Calculated properties

Within r²SCAN+D3(BJ), Sn3S2Se4 (space group P-3m1, #164) is found to have an average electron effective mass of 0.37 m₀.
C7Si (space group P3m1, #156) was studied in GGA-PBE, where its computed minimum vertical band gap equals 3.232 eV.
Ba3MgSi8 (space group Cmmm) was studied in GGA-PBEsol, where its mass density equals 3.909 g cm⁻³, its nearest-neighbor distance averaged over all atoms equals 2.658 Å, its lattice constant a equals 8.439 Å, its lattice parameter b equals 9.818 Å, its c lattice constant equals 6.779 Å and its mean bond length between the Mg site and its 12 nearest neighbours equals 3.361 Å.
TaCu2Al (space group P4mm, #99) was studied in r²SCAN, where its density of states within about 0.2 eV of the Fermi energy equals 0.370 states/eV per atom and its mean Fermi speed equals 6.014 10⁵ m/s.
Within rVV10+U, BaSrZrTiO6 (space group Pmmm, #47) is found to have a computed minimum vertical band gap of 2.592 eV.
Within HSE06@PBE, Sn2S3Se (space group Ima2) (-0.5% biaxial strain in the (001) plane) is found to have a computed minimum vertical band gap of 1.497 eV.
Measurements on unstrained CdSe (hexagonal, P63mc) find a band gap of 1.7 eV. Within HSE06, wurtzite cadmium selenide (space group P63mc, #186) (+2.4% isotropic strain within the (0001) plane) is found to have a computed band gap of 1.06 eV.
Within SevenNet-0 (machine-learned potential), LiKF2 (space group P4/mmm, #123) is found to have a volume of 15.5 Å³ per atom.